DFT results

Compound & Symmetry & System & Theory & Computed band-gap energy [eV] & experiment \\
\hline
defect chalcopyrite Ga$_2$S$_4$Zn & I-4 & - & DFT-HSE06 & 3.46 & - \\
triclinic NaO$_2$Ru & P-1 & NSP calculation & r2SCAN+rVV10 & 0.56 & - \\
trigonal C$_2$LuO$_6$Tl & P321 & - & PBE0 & 5.94 & - \\
tetragonal NaP$_2$Pd$_4$ & P4/nmm & - & DFT-HSE06 & 0.00 & - \\
tetragonal Cs$_2$Hg$_6$S$_7$ & P4$_2$nm & - & DD-r2SCANH with spin-orbit coupling & 1.80 & band gap = 1.61 eV \\
tetragonal KPt$_4$Sn$_2$ & I4/mcm & - & DFT-PBE & 0.00 & - \\
orthorhombic AlRhSe$_3$ & Pna2$_1$ & - & DFT-HSE06 & 1.06 & - \\
RbMnBr3 & Pm-3m & - & DFT-r2SCAN & 3.32 & - \\
tetragonal LiLuO$_2$ & I4$_1$/amd & - & DFT-HSE06 & 6.03 & - \\
monoclinic Ba$_2$Co$_2$O$_5$ & Cc & - & r2SCAN+U & 1.99 & - \\
PtSbTe & P213 & - & DFT-HSE06 & 0.00 & - \\
rhombohedral Br$_4$O$_2$Rb$_6$ & R-3c & - & DFT-HSE06 & 2.31 & - \\
monoclinic AgCrFeS$_3$ & Cm & - & r2SCAN+rVV10 & 0.38 & - \\
orthorhombic BrF & Cmc2$_1$ & - & r2SCAN+rVV10 & 1.53 & - \\
orthorhombic CuHfSe$_3$Tl & Cmcm & - & DFT-HSE06 & 1.26 & - \\
Lu3UN4 & I4/mmm & - & DFT-HSE06 & 0.00 & - \\
Fe5V3O12 & R3 & - & r2SCAN+U & 0.73 & - \\
NaNi3O6Br & P1 & - & r2SCAN+rVV10 & 0.54 & - \\
NaVWO6 & P3 & - & DFT-HSE06 & 4.47 & - \\
Li2GaMoO4 & Cc & - & r2SCAN+U & 2.53 & - \\
orthorhombic Cu$_2$SiTe$_3$ & C222$_1$ & - & HSE06 with spin-orbit coupling & 0.80 & - \\
MgHfF6 & Fm-3m & - & DD-r2SCANH with spin-orbit coupling & 13.81 & - \\
orthorhombic F$_{10}$Hg$_3$Zr & Cmcm & - & PBE0 & 4.30 & - \\
tetragonal Au$_2$BaMg$_2$ & I4/mmm & - & DFT-PBE & 0.00 & - \\